DFT results

* Mg₃BN₃ (magnesium boron nitride) [#123], neutral Mg vacancy (4-fold site), 56 atoms per supercell: LDA (remark: doubtful: the moment doesn't fit the electron count, so bands are partly filled on this k-mesh) cell spin magnetic moment 1.572 Bohr magnetons, largest local magnetic moment (spin contribution) 0.178 Bohr magnetons
* zinc blende silicon carbide, Cl-on-C substitution, 1 out of 27: PBEsol (remark: doubtful) cell spin magnetic moment 0.404 Bohr magnetons, largest local magnetic moment (spin contribution) 0.005 Bohr magnetons
* Ba₅Cr₅O₁₄ [#164], Mo-on-Cr substitution (site 3 of 3), 1 out of 5: PBEsol (remark: not the ground state; doubtful: the cell isn't fully relaxed) cell spin magnetic moment 8 Bohr magnetons, largest local magnetic moment (spin contribution) 2.218 Bohr magnetons
* Y₆IrO₁₂ [#148], Hf-on-Y substitution, 1 out of 12: vdW-DF-cx cell spin magnetic moment 5 Bohr magnetons, largest local magnetic moment (spin contribution) 1.358 Bohr magnetons